## P42/nmc ZrO2(101) on R-3m GeSb2Te4(0001)
r2SCAN+rVV10 with HSE06 band edges results
valence band step from GeSb2Te4 to ZrO2: -3.39 eV
conduction band step from GeSb2Te4 to ZrO2: 2.07 eV

## Pnma Ni3B(010)/Cmcm SnSe(010)
r2SCAN+rVV10 with HSE06 band edges results
remark: this method failed a lab check: a barrier's change between two metals on one substrate
φBn: -0.0711 eV
φBp: 0.561 eV

## P6/mmm CoSn(10-10) on Fm-3m NbN(100)
r2SCAN+rVV10 results
work of separation: 2.06 J m-2
shortest distance across the interface: 1.87 Å
contact potential difference Φ(CoSn) − Φ(NbN): 1.22 eV

## Im-3m Fe(100)/Cmcm Sr3Sn2O7(100)
r2SCAN+rVV10 with HSE06 band edges results
remark: this method failed a lab check: a barrier's change between two metals on one substrate
φBn: 0.0573 eV
φBp: 4.07 eV

## YOI/HfSSe heterobilayer
r2SCAN+rVV10 results
adhesion energy: 12.0 meV Å⁻²
interlayer separation: 3.65 Å
interfacial dipole: -0.0945 eV

## Pm-3m ThRh3(100) on Fm-3m CrN(100)
r2SCAN+rVV10 with HSE06 band edges results
remark: this method failed a lab check: a barrier's change between two metals on one substrate
φBn: 0.225 eV
φBp: 1.39 eV

## BiOCl/SiH heterobilayer
r2SCAN+rVV10 results
adhesion energy: 7.84 meV Å⁻²
interlayer separation: 2.61 Å
interfacial dipole: -0.0231 eV

## Pnma TiSi(001) on Pm-3n Nb3Pt(111)
r2SCAN+rVV10 results
work of separation: 4.31 J m-2
shortest distance across the interface: 2.34 Å
contact potential difference Φ(TiSi) − Φ(Nb3Pt): -0.0555 eV

## P213 CoSi(110)/P4/nmm BaHBr(001), lattice match 2
r2SCAN+rVV10 with HSE06 band edges results
remark: this method failed a lab check: a barrier's change between two metals on one substrate
φBn: 2.37 eV
φBp: 1.71 eV

## Y3Rh2Cu (P-3m1)
r2SCAN results
E_f: -0.66 eV atom⁻¹

## Cu3Au(111) on Ta2C(01−12) (anti-CdI2 structure)
r2SCAN+rVV10 results
work of separation: 3.60 J m-2
work of adhesion (lesser of the work of separation and twice the metal surface energy): 3.26 J m-2
contact angle: 0 °
interface spacing: 1.79 Å

## SnSe2/ZrNI heterobilayer
HSE06 with r2SCAN's spin-orbit shift results
theoretical band gap of ZrNI: 1.17 eV
theoretical band gap of SnSe2: 1.45 eV